r²SCAN run on HfZrO4 (Pc), W on Hf's site next to interstitial H, polar orthorhombic phase, Hf and Zr in alternate (001) planes, charge -1, C1 symmetry, atom: the defect's H, with 1 W, 2 O and 1 Zr as neighbours finished: on-site force constant along the stiffest axis (all other atoms fixed) = 13.4 eV/Å², on-site force constant along the intermediate principal axis (all other atoms fixed) = 8.01 eV/Å², on-site force constant along the softest direction (all other atoms fixed) = 3.00 eV/Å², harmonic ZPE(H) − ZPE(D) = 77 meV
HSE06 ΔSCF on r2SCAN+rVV10 geometries run on AlN(0001) with 3/4 ML of F (1 ML = one per top-layer Al atom), surface Al atom (bonded to 3 N and F; 1.8 Å below the adsorbate-free surface's top heavy atom; one of 2 alike) beside intact adsorbed MeOH, coverage 1.00 per nm² (remark: its lab check passed, but had no case like this; the slab has an unscreened polarization field; the slab's own field lowers the top's lines by roughly 0.55 eV against the substrate's; a bond of the surface opens) finished: binding energy offset of the aluminum 2p3/2 photoemission peak from the substrate's own peak = 1.05 eV
HSE06 on r2SCAN geometries run on amorphous In-Ga-Zn oxide (In:Ga:Zn = 1:1:2), O atom (bonded to 3 In; 3.25 Å from the defect) at interstitial H (charge +1; as a hydroxyl; nearest metals Zn at 2.4 Å, Zn at 2.4 Å, Zn at 2.5 Å, In at 2.7 Å and Zn at 2.8 Å) (remark: such values missed their lab check; a learned potential made the glass; includes a lasting rearrangement of the glass) finished: ¹⁷O quadrupolar coupling constant C_Q = 6.52 MHz
HSE run on interstitial O in amorphous In-Zn oxide (In:Zn = 5:1), at a site where it rests at charge 0 as a peroxide ion, with O bonded to In at 2.19 Å, In at 2.20 Å, In at 2.64 Å, and O bonded to In at 2.13 Å, In at 2.29 Å (remark: a learned potential made the glass; not checked against measurements, and a related check on crystals missed; a single hole may be bound too weakly; one site in one model; a lower form of another sort isn't counted) finished: (−1/−2) thermodynamic transition level below the conduction band edge = 0.96 eV, (−1/−2) thermodynamic transition level above the valence band edge = 0.95 eV
PBEsol on HSE06 geometries run on baddeleyite (ZrO2), iridium substitutional on zirconium (Ir_Zr), charge +3, spin 2, about C1 symmetry (remark: not a gapped ground state in this method) finished: total spin population on the Ir atoms = 1.43 electrons, total spin population on the O atoms = 2.54 electrons, total spin population on the Zr atoms = 0.03 electrons
r²SCAN run on NbN (P-6m2), Os dissolved, rich limits set by the pure elements or spontaneous vacancies, ignoring other compounds (remark: this method missed its lab check) finished: activation energy for Nb-vacancy-mediated diffusion at equilibrium under Nb-rich conditions, referenced to the most stable site = 5.82 eV, N-rich equilibrium activation enthalpy of diffusion via V_Nb, with its most stable site as the zero of energy = 3.16 eV
RPBE run on cluster of 6 Nb atoms on the bare ZrN(100) surface, lowest form found, unreacted with the surface (remark: the same calculation in r2SCAN+rVV10 missed its lab check) finished: binding energy per atom relative to isolated adatoms (positive = bound) = 1.66 eV, energy required to detach a single atom from the cluster onto the bare surface as an isolated adatom = 2.42 eV, E/atom above the bulk metal = 1.31 eV, mean adsorption energy per atom relative to free atoms (positive = exothermic) = 5.08 eV, fragmentation energy, N → 4 + 2 atoms, both fragments adsorbed = 1.57 eV, fragmentation energy, N → 3 + 3 atoms, both fragments adsorbed = 3.31 eV
PBEsol (partly with r2SCAN force constants) + T-matrix and Boltzmann transport run on zinc-blende Ge0.5Si0.5, iridium substitutional on germanium (Ir_Ge), ordered model, neutral, 1 unpaired electron (remark: the same calculation in r2SCAN missed its lab check; leaves out scattering by the defect's spin or reorientation; rough, as it's largely extrapolated to long waves; from a small supercell, whose images affect the defect strongly; the real, disordered material conducts heat much less well) finished: phonon thermal conductivity at room temperature and a defect density of 1 × 10²¹ cm⁻³ = 10.2 W/m·K